Computed values

| formula | system | functional | remark | smallest-magnitude principal value of the ⁷⁵As hyperfine tensor [MHz] | intermediate-magnitude principal value of the ⁷⁵As hyperfine tensor [MHz] | ⁷⁵As A-tensor principal value A3 (ordered by increasing magnitude) [MHz] |
|---|---|---|---|---|---|---|
| GaAs | point defect W_i, charge +3, spin 3/2, about Td symmetry, nucleus: As with 4 Ga at 2.51 to 2.53 Å and 1 W at 2.81 Å, 2.81 Å from the atom with the most spin, mean of 6 alike | HSE06 | the isotropic part lacks core polarization; in a test radical the isotropic part was over 25% off the all-electron value | -4.01 | -15.4 | 26.9 |